DFT results

With DFT (r2SCAN), we obtain for a neutral Mn-on-Sn antisite ($\mathrm{Mn_{Sn}}$) in Ba3 Mn1 O9 Sn2 (space group P$\bar{3}$m1) (30-atom host supercell) an average outward displacement of the defect's nearest neighbors of -0.090 Å and a max. displacement of host atoms of 0.099 Å. Calculations on Ca3 Zn11 (space group Immm) with vdW-DF-cx yield an average DOS within approximately ±0.4 eV of the Fermi level of 0.378 states/eV per atom. With BEEF-vdW, we obtain for a neutral native Al interstitial ($\mathrm{Al_{i}}$) in Al1 C1 Sc2 Y1 (space group P4/mmm) (30-atom host supercell) an average DOS within approximately ±0.4 eV of the Fermi level of 0.415 states/eV per atom. With N12-SX, we obtain for a rubidium hafnium chloride(0001) slab (space group R$\bar{3}$) (11.6 Å thick film) a CBM depth below vacuum of 2.09 eV.